rhombohedral ordered InP0.4As0.2Sb0.4 (R3m) by MACE-MPA-0 (machine-learned potential) (remark: without LO-TO splitting) → top optical phonon 310 cm⁻¹
tetragonal ordered CdSn0.5Ge0.5P2 (I-4), (100) biaxial strain, ε_∥ = +3.6%, ε_⊥ = 0 by GGA-PBEsol (remark: without LO-TO splitting) → top optical phonon 325 cm⁻¹
monoclinic Mn2Fe2PdPt (P2/m) by r²SCAN (remark: not the ground state; without LO-TO splitting) → top optical phonon 287 cm⁻¹
monoclinic ordered ZnYCuAs1.5P0.5 (Cm) by GGA-PBEsol (remark: without LO-TO splitting) → top optical phonon 296 cm⁻¹
Sc3Ru2Cu (P4/mmm) by GGA-PBEsol (remark: without LO-TO splitting) → top optical phonon 313 cm⁻¹
tetragonal V8Au (I4/mmm) by PET-OMat-S (machine-learned potential) (remark: without LO-TO splitting) → top optical phonon 319 cm⁻¹
tetragonal HfTiNbGa (P4mm) by GGA-PBEsol (remark: without LO-TO splitting) → top optical phonon 249 cm⁻¹
CuSiAsSe (R3m) by r²SCAN (remark: without LO-TO splitting) → top optical phonon 457 cm⁻¹